Calculated properties

CsRbTlF3 in P21/m; HSE; calculated band gap: 4.34 eV
LaCuGeF in P4/nmm; r²SCAN; nearest neighbours (Cu–Ge): 2.42 Å; nearest neighbours (La–F): 2.60 Å